First-principles data

- Sr4Zn in I4/mmm: HSE06 volume 45.9 Å³ per atom
- zircon O4ScV, +1.5% biaxial strain in the (110) plane: MACE-MPA-0 (machine-learned potential) energy relative to the unstrained cell 3.462 meV/atom, mean in-plane stress, positive in tension 2.961 GPa
- Ga3B3As4Sb2 in P3m1, -3.6% biaxial strain in the (0001) plane, other dimensions held: r²SCAN mean distance to the nearest neighbour 2.234 Å, longest distance from Sb to its first shell of neighbours 2.498 Å
- NiAuAg4 in P4/mmm: PET-OMat-S (machine-learned potential) volume 19.6 Å³ per atom
- Cd2O3Zn in P-3m1: MACE-MPA-0 (machine-learned potential) volume 12.4 Å³ per atom
- ISe2 in C2/m: rev-vdW-DF2 volume 31.4 Å³ per atom
- AgVS2 in R3m, on the lattice of NaVS2: GGA-PBEsol mean distance to the nearest neighbour 2.522 Å, mean distance from the Ag site to its 6 nearest neighbours 2.807 Å
- Hf3N6RuZr2 in P3m1: SOGGA11 formation energy -1.30 eV per atom